GeSiO4 [P21/c], (010) surface, 4.3 Å film / HSE06@PBE / calculated smallest direct gap: 4.969 eV
InN (indium(III) nitride) [#216], (110) slab, film 14.3 angstroms in thickness / WC / electron affinity: 4.9 eV; vs experimental value: InN (P63mc): electron affinity = 5.7 eV
SnBi, (100) surface slab, t ≈ 9 Å, outermost Sn atoms replaced with In / PBE / mean distance to the nearest neighbour: 3.156 Å / height between the outermost atoms: 6.185 Å / distance from a replaced site to the nearest atom of the rest of the film: 3.189 Å
In2NAs [#156] / PBEsol / density of states within about 0.2 eV of the Fermi level: 0.197 states/eV per atom
Ba3P [#162] / BLYP / density of states within about 0.4 eV of the Fermi level: 0.766 states/eV per atom
MnZnS2 [#123], Fe_Mn, substitution level 1/8 / r2SCAN (remark: doubtful: it includes the strain energy of another functional's geometry) / substitution energy: 1.5 eV
ordered Si0.5Ge0.5 [#166], As_Si, substitution level 1/14 / LDA / lattice constant a: 3.904 Å / lattice constant c: 19.11 Å / mean distance from the doped site to its 4 nearest neighbours: 2.453 Å / change in volume per atom: 0.425 %
open-framework elemental silicon (Si24) [#63], (001) slab, slab thickness 12.8 Å, H-passivated / HSE06@PBE / ionization energy: 4.8 eV
(10-11)-oriented NbCo6Ge6 surface [#191], film 11.2 angstroms in thickness / PBEsol / density of states within about 0.2 eV of the Fermi level: 0.729 states/eV per atom
MgGeN2 [P3m1], (11-20) surface, 6.5 Å film / r2SCAN+D3(BJ) / surface energy: 1.5 J/m2
Zn2Ga3AlO8 [#166] / SevenNet-l3i5+D3(BJ) (machine-learned potential) / formation energy: -2.1 eV/atom
Si2GeN4 [#11], S_N (site 4 of 4), substitution level 1/16 / r2SCAN / net spin moment of the cell: 1 μB / largest spin moment on one atom: 0.324 μB
Ti3MoAl8 [#44], neutral O_i, 24-atom cell, chemical potentials of the pure elements / PBEsol / formation energy: -2.5 eV
Co4SiV [Pmc21] / PET-OMat-S (machine-learned potential) / elastic Debye temperature: 508.6 K
Na3AuS2 [#167], Ni_Au, substitution level 1/4 / PBEsol / lattice constant a: 7.617 Å / lattice constant c: 16.35 Å / mean distance from the doped site to its 2 nearest neighbours: 2.089 Å / change in volume per atom: -1.006 %
hexagonal dipalladium silicide / PBEsol / density of states within about 0.4 eV of the Fermi level: 0.205 states/eV per atom